DFT results

We ran DFT (r2SCAN) on SrNi in P63/mmc (using the BaNi cell parameters) and found that its mean NN distance is 2.777 Å and its mean Sr-site bond distance (CN = 6) is 3.202 Å.
We ran hybrid DFT (HSE06) on Ti4Ni4In2BiSb in I-4 (-1.5% equibiaxial strain in (001)) and found that its relative change in the (001) interplanar spacing is 1.172 %.
When La3GeS2 in Immm is calculated with DFT (r2SCAN), the volumetric mass density is 5.570 g/cm^3, the mean NN distance is 3.011 Å and the average distance between S and its 6 nearest neighbours is 3.017 Å.
When V5In in Cmmm is calculated with DFT (PBEsol), the atomic volume is 14.2 Å3/atom.
We ran HISS on Ta2Ru2CN in Pm and found that its theoretical band gap is 0.00 eV.
When YPdAg4 in F-43m is calculated with DFT (PBEsol), the Drude plasma energy ħω_p averaged over directions is 4.671 eV, the orientation-averaged ρλ product is 12.32 10⁻¹⁶ Ω m², the Poisson's ratio from the Hill-averaged bulk and shear moduli is 0.346, the polycrystalline longitudinal sound velocity is 4.189 km/s, the transverse sound velocity v_t of the polycrystalline aggregate is 2.031 km/s and the θ_D from elastic constants is 258.0 K.
We ran PBEsol+U on SrCrF6 in P312 and found that its θ_D from elastic constants is 258.5 K.
When SrCuBr4 in I4/mcm is calculated with DFT (r2SCAN), the softest optical mode frequency at q = 0 (negative if unstable) is 33.43 cm^-1.
We ran DFT (r2SCAN) on lead tetroxide in Pbam and found that its softest optical mode frequency at q = 0 (negative if unstable) is 31.51 cm^-1.
When KNa3H2O2Cl2 in Pm is calculated with DFT (r2SCAN), the CBM effective mass is 0.45 m_0.
When AuRhO2 in P63/mmc is calculated with optB88-vdW, the formation energy per atom is -0.72 eV atom⁻¹.
When LiScNiPb in F-43m is calculated with DFT (PBEsol), the softest optical mode frequency at q = 0 (negative if unstable) is 151.6 cm^-1 and the refractive index difference n_e − n_o is 0.000.